{"compound": "an intermediate of the gas-phase protolysis AlCl3 + N2H4 → Al(NH2NH)Cl2 + HCl", "system": "singlet, whose only reacting bonds are the old H-N and the new Al-N, off the path", "method": "ωB97X-D3(BJ)", "H-Cl internuclear distance for the bond formed in going from reactants to products [Å]": 1.94, "H-Cl Mayer bond order (bond formed by the reaction)": 0.29}
{"compound": "HfO2/InAs(001) stack (In-terminated substrate)", "system": "model's 48 O atoms bonded to three Hf in the amorphous HfO2 in a stack", "method": "PBEsol on HSE06 geometries", "remark": "atoms' shifts narrowly missed their lab check; one small model of the interface", "site-averaged O 1s XPS binding energy shift from the mean peak position inside the amorphous HfO2 (initial-state approximation) [eV]": -0.11, "lowest initial-state O 1s BE shift with respect to the average line position inside the a-HfO2 [eV]": -0.57, "maximum O 1s binding-energy shift in the initial-state approximation, referenced to the mean in the amorphous HfO2 interior [eV]": 0.41}
{"compound": "Ni at the coincidence boundary between Mo (001) and TiN (001)", "system": "areal solute density 1/0.79 nm⁻², commensurate 8:9 surface cells, θ = 45°, ε(TiN) = -0.7%, -0.7%", "method": "r2SCAN", "remark": "not checked against measurements; an idealized interface, with no sites tried inside the TiN", "impurity segregation energy from substitutional solution in bulk molybdenum, energetically most favourable site (negative if bound) [eV]": -2.74}
{"compound": "gas-phase reaction HCN → CN + H", "method": "optB88-vdW//PBE0-D3(BJ)", "298 K enthalpy of reaction [kJ mol⁻¹]": 522.9}
{"compound": "tetragonal ZrO2", "system": "Pt substitutional on Zr", "method": "G₀W₀@r2SCAN + r2SCAN relaxation energies", "remark": "spin-orbit coupling matters here, and is left out; less sure for a partly filled d or f shell; the host's gap may be too narrow; not converged with the cell's size; not checked against measurements", "ε(+1/0) − Ev [eV]": 1.49, "ε(0/-2) − Ev [eV]": 3.07, "ε(-2/-4) − Ev [eV]": 4.22}
{"compound": "pristine Ru(0001)", "system": "bis(2,4-dimethylpentadienyl)ruthenium adsorbed on a full inhibitor layer of aniline (bound by aniline → C6H6N* + ½ H2; 1.9 per nm²), less one molecule per cell,, cell footprint 1.57 nm²", "method": "transition-state theory on r2SCAN+rVV10", "remark": "not checked against measurements; with estimated vibrations", "Arrhenius activation energy of molecular desorption at 250 °C [eV]": 2.95, "log10 of the frequency factor for molecular desorption in s⁻¹ at 250 °C": 19.7, "decadic logarithm of the molecular desorption rate constant in s⁻¹ at 150 °C": -15.5, "decadic logarithm of the molecular desorption rate constant in s⁻¹ at 250 °C": -8.8, "decadic logarithm of the molecular desorption rate constant in s⁻¹ at 350 °C": -4.2}
{"compound": "SnO2 (P42/mnm) heavily doped with As to 1.1×10²¹ cm⁻³ (4.17% substitution of Sn)", "system": "neutral dopants on a regular lattice, r2SCAN cell of the dopant-free crystal, SOC off", "method": "TASK on r2SCAN geometries", "remark": "not checked against measurements; the Fermi level is uncertain", "εF − εc [eV]": 1.072}
{"compound": "chlorine-terminated silicon (100)-(2×1) with singly capped dimer atoms and 5.1 × 10¹⁴ cm⁻² of fluorine in place of chlorine", "system": "recoil ejection of SiF from the surface, 1.18 nm² cell, 0 K, one simulation of a 8.482 eV kick along the outward normal to the whole SiF unit, which is anchored by 3 Si-Si bonds and whose Si sits 1.93 Å below the top atom", "method": "r2SCAN molecular dynamics", "maximum substrate atom displacement at the moment of SiF escape [Å]": 1.38}